Computed values

bare AlN(10-10), ordered monolayer of the phosphonic acid C4H11O3P (R-PO(OH)2 → RPO3H* + H*, R = butyl, H* on a surface anion) / rev-vdW-DF2 (remark: not checked against measurements; a small difference, which magnifies errors; at one density or more, protons moved, so the layer isn't quite the equation's product; at one density or more, the molecules pull a cation off the surface, and may etch it) / reaction energy per additional molecule as coverage goes from 3.24 to 4.32 nm⁻² (negative if favourable): -3.1 eV
bare ZnO(10-10) in the wurtzite structure, ordered monolayer of the phosphonic acid C11H25O4P (R-PO(OH)2 → RPO3H* + H*, R = 11-hydroxyundecyl, H* on a surface anion) / BEEF-vdW on rev-vdW-DF2 geometries (remark: not checked against measurements; a small difference, which magnifies errors; at one density or more, a proton has passed between the heads, so the equation gives their average form) / reaction energy per additional molecule as coverage goes from 2.98 to 3.98 nm⁻² (negative if favourable): -2.0 eV
adsorbate-free monoclinic WO3(001) surface, ordered monolayer of the phosphonic acid C11H26NO3P (R-PO(OH)2 → RPO3H* + H*, R = 11-aminoundecyl, H* on a surface anion) / rev-vdW-DF2 (remark: not checked against measurements; a small difference, which magnifies errors; at one density or more, protons moved, so the layer isn't quite the equation's product) / reaction energy per additional molecule as coverage goes from 1.84 to 3.69 nm⁻² (negative if favourable): -2.8 eV
uncovered (110) surface of TiO2 with the rutile structure, ordered monolayer of the amine C18H39N (R-NH2 → RNH2*, R = octadecyl) / optB88-vdW on rev-vdW-DF2 geometries (remark: not checked against measurements; sensitive to the slab's thickness; a small difference, which magnifies errors) / reaction energy per additional molecule as coverage goes from 2.61 to 3.49 nm⁻² (negative if favourable): -2.9 eV
bare Al(111), ordered monolayer of the phosphonic acid C6H2F5O3P (R-PO(OH)2 → RPO3H* + ½ H2, R = pentafluorophenyl) / rev-vdW-DF2 (remark: not checked against measurements; a thicker slab binds a little more weakly; a small difference, which magnifies errors) / reaction energy per additional molecule as coverage goes from 2.90 to 3.63 nm⁻² (negative if favourable): -3.3 eV / reaction energy per additional molecule as coverage goes from 3.63 to 4.15 nm⁻² (negative if favourable): -2.6 eV
clean Ni(111), ordered monolayer of the thiol C6H6S (R-SH → RS* + ½ H2, R = phenyl) / r²SCAN+rVV10 on rev-vdW-DF2 geometries (remark: not checked against measurements; a small difference, which magnifies errors; at one density or more, a ring has leant over, and binds through its carbons) / reaction energy per additional molecule as coverage goes from 3.21 to 3.85 nm⁻² (negative if favourable): -2.0 eV / reaction energy per additional molecule as coverage goes from 3.85 to 4.81 nm⁻² (negative if favourable): -1.7 eV
bare tetragonal SrTiO3(001), SrO-ended, ordered monolayer of the phosphonic acid C8H19O3P (R-PO(OH)2 → RPO3H* + H*, R = octyl, H* on a surface anion) / optB88-vdW on rev-vdW-DF2 geometries (remark: not checked against measurements; a small difference, which magnifies errors; at one density or more, protons moved, so the layer isn't quite the equation's product; at one density or more, includes a rearrangement of the surface) / reaction energy per additional molecule as coverage goes from 2.20 to 3.30 nm⁻² (negative if favourable): -3.0 eV
clean Co(0001), ordered monolayer of the carboxylic acid C8H8O2 (R-COOH → RCOO* + ½ H2, R = benzyl) / r²SCAN+rVV10 on rev-vdW-DF2 geometries (remark: not checked against measurements; a small difference, which magnifies errors) / reaction energy per additional molecule as coverage goes from 3.17 to 3.81 nm⁻² (negative if favourable): -1.8 eV / reaction energy per additional molecule as coverage goes from 3.81 to 4.76 nm⁻² (negative if favourable): -1.2 eV
clean Rh(111), ordered monolayer of the thiol C6H5F9S (R-SH → RS* + ½ H2, R = 1H,1H,2H,2H-perfluorohexyl) / rev-vdW-DF2 (remark: not checked against measurements; a small difference, which magnifies errors) / reaction energy per additional molecule as coverage goes from 2.30 to 2.68 nm⁻² (negative if favourable): -3.1 eV / reaction energy per additional molecule as coverage goes from 2.68 to 3.22 nm⁻² (negative if favourable): -2.3 eV
clean Re(0001), ordered monolayer of the amine C12H27N (R-NH2 → RNH2*, R = dodecyl) / optB88-vdW on rev-vdW-DF2 geometries (remark: not checked against measurements; a small difference, which magnifies errors) / reaction energy per additional molecule as coverage goes from 3.81 to 4.36 nm⁻² (negative if favourable): -1.6 eV / reaction energy per additional molecule as coverage goes from 4.36 to 5.08 nm⁻² (negative if favourable): -1.6 eV
bare TiN(100) surface, ordered monolayer of the alkyne C20H38 (R-C≡CH → RCC* + ½ H2, R = octadecyl) / rev-vdW-DF2 (remark: not checked against measurements; a small difference, which magnifies errors) / reaction energy per additional molecule as coverage goes from 3.20 to 3.74 nm⁻² (negative if favourable): -1.4 eV / reaction energy per additional molecule as coverage goes from 3.74 to 4.48 nm⁻² (negative if favourable): -1.9 eV
bare RuO2(110) surface, ordered monolayer of the phosphonic acid C8H19O3P (R-PO(OH)2 → RPO3H* + H*, R = octyl, H* on a surface anion) / optB88-vdW on rev-vdW-DF2 geometries (remark: not checked against measurements; r2SCAN+rVV10's magnetism here may be an artefact; a small difference, which magnifies errors; at one density or more, not every molecule is bonded to the surface; at one density or more, protons moved, so the layer isn't quite the equation's product; at one density or more, without spin, though the layer may be magnetic) / reaction energy per additional molecule as coverage goes from 3.40 to 5.10 nm⁻² (negative if favourable): -2.3 eV
bare CoSi2(111), ending in a Si-Co-Si trilayer, ordered monolayer of the thiol C18H38S (R-SH → RS* + ½ H2, R = octadecyl) / BEEF-vdW on rev-vdW-DF2 geometries (remark: not checked against measurements; a small difference, which magnifies errors) / reaction energy per additional molecule as coverage goes from 3.28 to 4.10 nm⁻² (negative if favourable): -2.0 eV / reaction energy per additional molecule as coverage goes from 4.10 to 5.47 nm⁻² (negative if favourable): 7.3 eV
clean Ru(10-10), ordered monolayer of the thiol C12H26S (R-SH → RS* + ½ H2, R = dodecyl) / optB88-vdW on rev-vdW-DF2 geometries (remark: not checked against measurements; a small difference, which magnifies errors) / reaction energy per additional molecule as coverage goes from 3.49 to 4.36 nm⁻² (negative if favourable): -4.2 eV
(0001) face of 4H-SiC fully covered with OH, one on each surface Si atom, ordered monolayer of the silanetriol C12H12O3Si (O-H* + R-Si(OH)3 → O-Si(OH)2R* + H2O, R = biphenyl-4-yl) / rev-vdW-DF2 (remark: not checked against measurements; on the hexagonally stacked one of this polytype's two terraces; the silanes aren't cross-linked; a small difference, which magnifies errors) / reaction energy per additional molecule as coverage goes from 3.49 to 4.07 nm⁻² (negative if favourable): 0.6 eV
clean Cu(111), ordered monolayer of the carboxylic acid C8H8O2 (R-COOH → RCOO* + ½ H2, R = benzyl) / optB88-vdW on rev-vdW-DF2 geometries (remark: not checked against measurements; a small difference, which magnifies errors) / reaction energy per additional molecule as coverage goes from 3.64 to 4.55 nm⁻² (negative if favourable): -1.6 eV / reaction energy per additional molecule as coverage goes from 4.55 to 5.21 nm⁻² (negative if favourable): 1.6 eV
clean Pt(111), ordered monolayer of the thiol C7H8S (R-SH → RS* + ½ H2, R = benzyl) / rev-vdW-DF2 (remark: not checked against measurements; a small difference, which magnifies errors) / reaction energy per additional molecule as coverage goes from 3.75 to 4.28 nm⁻² (negative if favourable): -1.5 eV / reaction energy per additional molecule as coverage goes from 4.28 to 5.00 nm⁻² (negative if favourable): -1.4 eV
bare θ-TaN(0001), ending in Ta, ordered monolayer of the thiol C12H26S (R-SH → RS* + ½ H2, R = dodecyl) / r²SCAN+rVV10 on rev-vdW-DF2 geometries (remark: not checked against measurements; the uncoated surface has a lower, rebuilt form; a small difference, which magnifies errors) / reaction energy per additional molecule as coverage goes from 3.84 to 4.48 nm⁻² (negative if favourable): -4.1 eV / reaction energy per additional molecule as coverage goes from 4.48 to 5.38 nm⁻² (negative if favourable): -1.9 eV
bare monoclinic HfO2(-111), ordered monolayer of the carboxylic acid C7H5F9O2 (R-COOH → RCOO* + H*, R = 1H,1H,2H,2H-perfluorohexyl, H* on a surface anion) / rev-vdW-DF2 (remark: not checked against measurements; a small difference, which magnifies errors) / reaction energy per additional molecule as coverage goes from 2.29 to 3.44 nm⁻² (negative if favourable): -2.0 eV
bare β-Mo2N(001), ordered monolayer of the thiol C4H10S (R-SH → RS* + ½ H2, R = butyl) / rev-vdW-DF2 (remark: not checked against measurements; r2SCAN+rVV10's magnetism here may be an artefact; the uncoated surface has a lower, rebuilt form; a small difference, which magnifies errors) / reaction energy per additional molecule as coverage goes from 3.69 to 5.54 nm⁻² (negative if favourable): -1.9 eV
H–Si(110) (one H on each surface Si), ordered monolayer of the alkyne C20H38 (Si-H* + R-C≡CH → Si-CH=CHR*, R = octadecyl) / BEEF-vdW on rev-vdW-DF2 geometries (remark: not checked against measurements; a small difference, which magnifies errors) / reaction energy per additional molecule as coverage goes from 3.19 to 4.79 nm⁻² (negative if favourable): -2.4 eV
uncovered (110) surface of SnO2 with the rutile structure, ordered monolayer of the phosphonic acid C12H11O3P (R-PO(OH)2 → RPO3H* + H*, R = biphenyl-4-yl, H* on a surface anion) / BEEF-vdW on rev-vdW-DF2 geometries (remark: not checked against measurements; sensitive to the slab's thickness; a small difference, which magnifies errors; at one density or more, a proton has passed between the heads, so the equation gives their average form; at one density or more, protons moved, so the layer isn't quite the equation's product) / reaction energy per additional molecule as coverage goes from 2.33 to 3.11 nm⁻² (negative if favourable): -2.1 eV
clean Nb(110), ordered monolayer of the phosphonic acid C12H27O3P (R-PO(OH)2 → RPO3H* + ½ H2, R = dodecyl) / BEEF-vdW on rev-vdW-DF2 geometries (remark: not checked against measurements; a small difference, which magnifies errors) / reaction energy per additional molecule as coverage goes from 3.72 to 4.34 nm⁻² (negative if favourable): -3.2 eV / reaction energy per additional molecule as coverage goes from 4.34 to 5.21 nm⁻² (negative if favourable): -1.9 eV
bare rutile GeO2(110), ordered monolayer of the thiol C4H10S (R-SH → RS* + H*, R = butyl, H* on a surface anion) / r²SCAN+rVV10 on rev-vdW-DF2 geometries (remark: not checked against measurements; sensitive to the slab's thickness; a small difference, which magnifies errors) / reaction energy per additional molecule as coverage goes from 2.80 to 3.74 nm⁻² (negative if favourable): -0.8 eV
bare NiAl(110) surface, ordered monolayer of the thiol C7H8S (R-SH → RS* + ½ H2, R = benzyl) / optB88-vdW on rev-vdW-DF2 geometries (remark: not checked against measurements; a small difference, which magnifies errors) / reaction energy per additional molecule as coverage goes from 3.46 to 4.33 nm⁻² (negative if favourable): -1.7 eV
clean Mo(110), ordered monolayer of the alcohol C10H5F17O (R-OH → RO* + ½ H2, R = 1H,1H,2H,2H-perfluorodecyl) / BEEF-vdW on rev-vdW-DF2 geometries (remark: not checked against measurements; a small difference, which magnifies errors) / reaction energy per additional molecule as coverage goes from 2.38 to 2.86 nm⁻² (negative if favourable): -2.6 eV / reaction energy per additional molecule as coverage goes from 2.86 to 3.58 nm⁻² (negative if favourable): -2.1 eV
clean Ag(111), ordered monolayer of the carboxylic acid C12H25NO2 (R-COOH → RCOO* + ½ H2, R = 11-aminoundecyl) / optB88-vdW on rev-vdW-DF2 geometries (remark: not checked against measurements; a small difference, which magnifies errors) / reaction energy per additional molecule as coverage goes from 3.97 to 4.63 nm⁻² (negative if favourable): -1.3 eV / reaction energy per additional molecule as coverage goes from 4.63 to 5.56 nm⁻² (negative if favourable): -2.5 eV
bare W(110), ordered monolayer of the sulfonic acid C18H38O3S (R-SO3H → RSO3* + ½ H2, R = octadecyl) / rev-vdW-DF2 (remark: not checked against measurements; a small difference, which magnifies errors) / reaction energy per additional molecule as coverage goes from 3.54 to 4.04 nm⁻² (negative if favourable): -3.9 eV / reaction energy per additional molecule as coverage goes from 4.04 to 4.72 nm⁻² (negative if favourable): -4.8 eV
clean Ta(110), ordered monolayer of the phosphonic acid C12H27O3P (R-PO(OH)2 → RPO3H* + ½ H2, R = dodecyl) / BEEF-vdW on rev-vdW-DF2 geometries (remark: not checked against measurements; a small difference, which magnifies errors) / reaction energy per additional molecule as coverage goes from 3.72 to 4.35 nm⁻² (negative if favourable): -3.8 eV / reaction energy per additional molecule as coverage goes from 4.35 to 5.21 nm⁻² (negative if favourable): -1.3 eV